DFT results

Crystal  Case  Method  Remark  Gibbs energy ΔG of transition state 2 (transfer of hydrogen) relative to the infinitely separated reactants at 25 °C [kJ/mol]
the aqueous cleavage of the Hf-N bond of Hf(NH2)3-NHHf(NH2)3 (a cluster model of a nitrogen-rich nitride of Hf) by H2O2 (keeping its O-O bond)  3 further explicit waters, etchant at 1 mol/L, a path on which the metal first binds the new group  r2SCAN-D4/SMD//B3LYP-D4  this method missed its lab check; includes the metal's uptake of water; the metal may hold too few waters; forms with a further bridge, which can be much lower, were left out  -434.8